DFT results

According to r²SCAN, a (110)-oriented Cu2InSSe2 surface (#9) has a specific surface energy of 0.45 J m⁻².

According to r2SCAN+rVV10, the (210) surface of lanthanum scandium silicide (La2ScSi2) (#127) has a specific surface energy of 1.36 J m⁻².

According to r²SCAN, the (110) surface of lanthanum magnesium silicide (La2MgSi2) (#127) has a specific surface energy of 1.15 J m⁻².

At the r²SCAN level, the (001) surface of lithium strontium tin oxide (Li2SrSnO4) (#121) shows a specific surface energy of 0.81 J m⁻².

At the r²SCAN level, the (0001) surface of TiV8W3 (P3m1) shows a specific surface energy of 3.00 J m⁻².

At the r²SCAN level, a (11-1)-oriented Nd2O4 surface (#12) shows a specific surface energy of 0.87 J m⁻².

At the r2SCAN+U+rVV10 level, a (121)-oriented perovskite O3VY surface (#62) shows a specific surface energy of 1.72 J m⁻².

At the r²SCAN level, the (301) surface of Y5Ir3 (P4/ncc) shows a specific surface energy of 1.28 J m⁻².